Simulation summary

compound & symmetry & system & theory & E_surf [J/m²] & lab value \\
\hline
Pd & Fm-3m & (110) surface, 11.0 Å film & DFT (PBEsol) & 2.06 & Pd (fcc, Fm-3m): mean surface energy = 2.1 J/m² \\